first transition state in the aqueous cleavage of the Si-N bond of Si(NH2)F2-N(SiH3)2 (a cluster model of silicon nitride) by acid hydrolysis with H3O⁺, 3 further explicit waters, etchant at 1 mol/L, associative path; at this point: Si-O forms
functional: ωB97M-V/SMD//B3LYP-D4
Wiberg bond order between the central Si and the leaving N: 0.86
IAO atomic charge at the Si centre: 1.99 e
IAO partial charge of the leaving nitrogen atom: -1.33 e
forming-bond Si–O Wiberg index: 0.09

clean Ir(111), surface Ir atom (bonded to 9 Ir, and to Cl and W of the adsorbate; 0.2 Å above the adsorbate-free surface's top heavy atom; one of 2 alike) beside reacted WCl6 (split into Cl5W (on Ir) and Cl (on Ir)), adsorption density 0.98 nm⁻²
functional: RPBE ΔSCF on r2SCAN+rVV10 geometries
remark: its lab check passed, but had no case like this; other products may be lower
Ir 4f7/2 BE (vs. EF, one-point calibration to experiment): 60.61 eV
Ir 4f7/2 binding energy shift relative to the substrate peak: -0.20 eV

the reaction MoO2(NH3)* → MoO(NH2)(OH)* on Mo/N-terminated β-Mo2N(001)
functional: RPBE//rev-vdW-DF2
activation energy from the adsorbed reactant: 1.17 eV

Zr-O cleavage by aqueous HO2⁻ (O-O bond preserved) in a Zr(OH)3-OZr(OH)3 cluster representing ZrO2, 3 additional explicit water molecules, 1 M etchant, alternative to the lowest pathway found, incoming group binds to the metal first
functional: ωB97M-V/C-PCM//B3LYP-D4
remark: this method missed its lab check; the metal has fewer neighbors than in many solids, so may react far more easily than its film; the metal may hold too few waters; ωB97M-V's barriers on metals are below measured ones; forms with a further bridge, which can be much lower, were left out
Gibbs free energy of activation ΔG‡ at 25 °C for the greatest climb from the reactants or any previously reached minimum: 62.0 kJ mol⁻¹

monoclinic Hf0.5Zr0.5O2 of space group P21/c doped with Y at a 3.12% cation-site fraction and H at a 1.56% anion-site fraction, zero external stress, random alloy modelled by one Zr16Hf15YO63H SQS
functional: r2SCAN+rVV10
CN_eff(O): 3.4
mean bond length of oxygen atoms: 2.137 Å
CN_eff(H): 2.8
mean bond length of hydrogen atoms: 2.127 Å

amorphous Al2O3 with 7.2 OH per nm², reaction [C6H5S]* + MoO2Cl2 → Cl* + [C6H5S]MoO2Cl at a full inhibitor layer of benzenethiol (bound by PhSH + OH* → C6H5S* + H2O; 2.7 per nm²), less one molecule per cell,, 1.11 nm² cell, gas at 10 Pa
functional: transition-state theory on optB88-vdW//r2SCAN+rVV10
remark: not checked against measurements; from a constrained structure, not a true saddle; one patch of a glass that a learned potential made; the slab has a lower form; the true top may be higher; with estimated vibrations
Arrhenius activation energy of the surface reaction starting from the adsorbed state at 400 °C: 0.76 eV
log k (base 10, k in s⁻¹) for the surface reaction from the adsorbed state at 400 °C: 7.5
log10 of the reverse rate constant in s⁻¹ at 400 °C: 10.0
lg of the reactive collision probability at the surface at 400 °C: -0.4

bare Cu(111), O atom (in ClMoO2; bonded to Mo, and to Cu of the surface; one of 2 alike) of the adsorbed product of the step MoO2Cl2 → MoO2Cl* + Cl*, coverage 1.14 per nm²
functional: PBEsol ΔSCF on r2SCAN+rVV10 geometries
remark: not checked against measurements; the product may have lower forms
O 1s BE shift (after adding the work function of the surface without adsorbates, reference: O attached to Mo in MoO2Cl2 vapor): -3.29 eV

Al replacing Ta in the TaN(001) / a-HfO2 / TaN(001) stack, at interface 1, in the electrode monolayer next to the oxide, with 5 N–defect and 1 O–defect bonds, 8.0×10¹³ cm⁻²
functional: DFT-r2SCAN
remark: one site in one model; not checked against measurements
formation energy at the electrode's Fermi level (against fcc Al and bcc Ta): -0.32 eV

interstitial C in the Rh(100) subsurface, C: 1.7 at./nm², strongest-binding site ≤ 2.15 Å deep
functional: rev-vdW-DF2
C height above the topmost atoms of the clean surface: -1.66 Å
closest carbon–rhodium contact distance: 1.92 Å
Bader charge on C: -0.47 e

amorphous Ga-Zn-O with Ga:Zn = 1:5, Ga atom (neighbours O at 1.81, 1.85 and 1.91 Å; nearest metal Zn at 2.76 Å; 1.59 Å from the defect) with the most spin in its sphere at an O vacancy (charge +1; the missing O was bonded to 2 Ga and 1 Zn; nearest metals Ga at 1.6 Å, Zn at 1.8 Å, Ga at 2.1 Å, Zn at 3.4 Å and Zn at 3.4 Å)
functional: HSE06 on r2SCAN geometries
remark: a learned potential made the glass; this form is never the stable one in HSE06
site-projected s spin magnetisation (PAW sphere): 0.093 electrons
on-site p spin magnetisation within the PAW radius: 0.116 electrons
d spin density integrated over the atom's PAW sphere: 0.009 electrons

5-atom Cu cluster on β-Si3N4(0001) with 6.0 Si-H and 6.0 NH per nm²
functional: r2SCAN+rVV10
remark: this method missed its lab check; reactions weren't searched for, so a lower one may exist
energy of the surface-bond-breaking configuration relative to the lowest-energy intact configuration: -0.30 eV

OH-terminated amorphous HfO2 (6.7 OH nm⁻²), C atom (bonded to 3 H and S) of intact adsorbed MeSH, adsorption density 0.84 nm⁻²
functional: r2SCAN ΔSCF on r2SCAN+rVV10 geometries
remark: its lab check passed, but had no case like this; one small patch, and a learned potential made the glass
C 1s BE (vs. E_vac of the adsorbate-free surface, one-point calibration to experiment): 290.39 eV

amorphous In-Ga-Zn oxide (In:Ga:Zn = 10:1:1), In atom (bonded to 6 O; 3.42 Å from the defect) at an O vacancy holding one H (charge +1; as H on metal; the missing O was bonded to 4 In; nearest metals In at 2.2 Å, In at 2.2 Å, In at 2.3 Å, In at 2.3 Å and In at 3.4 Å)
functional: DFT-r2SCAN
remark: not checked against measurements; a learned potential made the glass; without the cell's charged background, about 0.2 eV higher per unit of positive charge; with the core hole its sign may differ
initial-state In 1s core-level shift (CLS) from the mean In binding energy in the defect-free film: 0.14 eV
In 1s binding energy shift without final-state effects, relative to the same atom in the absence of the defect: 0.02 eV

silicon (100)-(2×1) with a single chlorine on each dimer atom, etch step (*Si)SiCl3 + HCl(g) → *SiH + SiCl4(g) (HCl breaking the last Si-Si back bond; once the site has reacted with 2 Cl2; Ge in place of one of the site's Si neighbours), cell area 1.18 nm²
functional: rev-vdW-DF2//r2SCAN+rVV10
remark: not checked against measurements; includes the strain of a crowded layer; other bonds change too
energy of the separated products relative to the separated reactants: -2.70 eV
ΔE_rxn (separated reactants → adsorbed products, before desorption): -3.01 eV
energy to desorb the gaseous product: 0.31 eV

gaseous Pt(dmp)2, dmp: 3-dimethylaminopropyl
functional: PBE0-D3(BJ)
dipole moment: 4.74 D
highest occupied molecular orbital eigenvalue, ε_HOMO: -5.20 eV
calculated E_gap (HOMO-LUMO): 4.86 eV
ZPE: 888.7 kJ mol⁻¹
S°(298 K): 510 J/(mol K)
harmonic ν̃ of the most intense IR band: 2999 cm⁻¹

freestanding (001)-oriented ZrO2 thin film 4 cation layers thick, cut from the ferroelectric orthorhombic Pca2_1 phase, polar c axis, in-plane lattice parameters relaxed, as-cut surface areas, clean surfaces, faces labeled by the as-cut polarization
functional: HSE06 on r2SCAN+rVV10 geometries
remark: not checked against measurements
energy of the parent bulk crystal relative to the bulk monoclinic (P21/c) phase: 62.7 meV per cation

clean InN (11-20) facet, reaction Mg (adatom) + In (top layer) → Mg (top layer) + In (adatom) (incorporation of an adatom), surface supercell of 1.40 nm²
functional: r2SCAN+rVV10
mean bond length ⟨d(Mg–host)⟩ in the adatom configuration: 2.83 Å
average Mg–host bond length for Mg in the top layer: 2.37 Å

CMo2 (Pbcn), Co in solid solution, chemical-potential range limited by precipitation of the pure elements or by vacancies forming spontaneously, without other compounds as competing phases
functional: optB86b-vdW on r2SCAN geometries
remark: not checked against measurements; this route is in doubt
Q_int (equilibrium, Mo-rich, from the most stable site): 3.17 eV
Q_int (equilibrium, C-rich, from the most stable site): 3.45 eV

amorphous InGaZnO4 of low density (5.24 g/cm³), O atom (bonded to 1 In, 1 Ga and 1 Zn; 2.85 Å from the defect) at an O vacancy holding one H (charge -1; as H on metal; the missing O was bonded to 1 Ga and 2 Zn; nearest metals Zn at 1.3 Å, Zn at 1.6 Å, Ga at 1.7 Å, In at 3.1 Å and Zn at 3.5 Å)
functional: DFT-r2SCAN
remark: such values missed their lab check; a learned potential made the glass; metals trap two of the electrons, and in HSE06 such forms are almost never as stable as charge +1
oxygen-17 quadrupolar coupling C_Q: 5.38 MHz
quadrupole asymmetry parameter η: 0.61

amorphous SiO2 surface with an OH density of 4.1 nm⁻², Mo(CO)6 adsorbed on a full inhibitor layer of butylphosphonic acid (bound by BuPO3H2 + OH* → PC4H10O3* + H2O; 3.4 per nm²), less one molecule per cell,, supercell area of 1.45 nm²
functional: transition-state theory on r2SCAN+rVV10
remark: not checked against measurements; one patch of a glass that a learned potential made; the slab has a lower form; with estimated vibrations
Arrhenius E_des for intact molecular desorption at 250 °C: 0.75 eV
log10 A (s⁻¹), molecular desorption, 250 °C: 16.4
150 °C rate constant for desorption as the intact molecule, as log10(k/s⁻¹): 7.5
250 °C rate constant for desorption as the intact molecule, as log10(k/s⁻¹): 9.2
350 °C rate constant for desorption as the intact molecule, as log10(k/s⁻¹): 10.4

amorphous mixed oxide of indium, gallium and zinc in the atomic proportions 5:1:3, In atom (bonded to 6 O at 2.12 to 2.35 Å), pristine structure from quench run 1
functional: HSE06 on r2SCAN geometries
remark: such values missed their lab check, which had only other elements; a learned potential made the glass
quadrupole coupling constant C_Q of ¹¹⁵In: -159 MHz

CH3C(C)CHC(C)CH3* dissociation into CH3C(C)CH* and CH3CC* on Ru(0001) with 2.0 preadsorbed CN per nm², A = 1.02 nm²
functional: harmonic transition-state theory on optB88-vdW//rev-vdW-DF2
remark: the same calculation in rev-vdW-DF2 missed its lab check on clean surfaces' barriers
log10 k_fwd (s⁻¹) at 200 °C: -2.2
log10 k_fwd (s⁻¹) at 300 °C: 0.5
log10 k_fwd (s⁻¹) at 400 °C: 2.5
log10 of the site-normalized backward rate constant in s⁻¹ at unit coverages, 300 °C: 3.9

the reaction MoCp(CO)2(NO)* → Mo(cyclo[CCHCHCHCH])(CO)2(NO)* + H* on Mo(110) precovered with 1.7 (Cp) per nm², 1.75 nm² cell
functional: optB88-vdW//rev-vdW-DF2
remark: the same calculation in rev-vdW-DF2 missed its lab check on clean surfaces' barriers; the barrier may be too high, as the path starts above the reactants' lowest state
Ea,app (from the gas-phase reactant): -3.76 eV

the reaction SiHBr* → SiBr* + H* on Si-terminated tetragonal MoSi2(112)
functional: RPBE//rev-vdW-DF2
remark: not checked against measurements; the surface itself rearranges
energy of reaction with all species adsorbed separately: -0.21 eV